{"formula": "first saddle point on the reaction path for Ga–As bond rupture by HF in water-solvated Ga(OH)₂(H₂O)-AsH₂ (cluster model for GaAs)", "case": "1 further explicit water, etchant at 1 mol/L, a path on which the metal first binds the new group; at this point: Ga-F forms and 2 H transfers", "xc": "B3LYP-D4/C-PCM", "distance between the central Ga and the leaving As [Å]": 2.432, "magnitude of the imaginary wavenumber [cm-1]": 236, "length of the forming Ga–F bond [Å]": 2.300, "angle of the bond being formed to the leaving-group bond [°]": 90}
{"formula": "aqueous [Sn(C2H3O2)(OH)4(H2O)]⁻", "case": "octahedral, singlet, ligand bound by 1 carboxyl O; ligand, in any protonation state: acetate", "xc": "ωB97M-V/SMD//B3LYP-D4 with no outer waters", "Wiberg bond order of the Sn–O(carboxyl) bond": 0.37, "smallest Wiberg bond order among the Sn–OH bonds": 0.56, "max. WBI(Sn–OH)": 0.57, "Wiberg bond index between tin and the aqua ligand": 0.28}
{"formula": "clean Cu₂O(111)", "case": "Si atom (in C3H7Cl2Si; bonded to C and 2 Cl, and to O of the surface) of reacted Si(nPr)Cl3 (split into C3H7Cl2Si (on Cu and O) and Cl (on Cu)), surface coverage 0.81 nm⁻²", "xc": "PBEsol ΔSCF on r2SCAN+rVV10 geometries", "remark": "its lab check passed, but had no case like this; another termination may be more stable; the surface is metastable, as it has a lower form; includes a rearrangement of the slab; other products may be lower; less sure, as electrons probably drifted into a level that the hole pulls down", "Si 2p3/2 core ionization energy (relative to the vacuum level of the surface with no adsorbate, calibrated using one experimental peak) [eV]": 107.67}
{"formula": "amorphous In-Ga-Zn oxide (In:Ga:Zn = 2:3:1)", "case": "Ga atom (bonded to 5 O; to 4 O without the defect; 3.88 Å from the defect) at an O vacancy with one H 3.9 Å away (charge -1; as H on metal; the missing O was bonded to 1 In, 2 Ga and 1 Zn; the metals nearest to the vacant site are Zn at 1.5 Å, Ga at 1.8 Å, Ga at 2.1 Å, Zn at 2.6 Å and In at 3.6 Å)", "xc": "HSE06 on r2SCAN geometries", "remark": "such values missed their lab check; a learned potential made the glass; metals trap two of the electrons, and in HSE06 such forms are almost never as stable as charge +1", "⁷¹Ga QCC (C_Q) [MHz]": -12.5}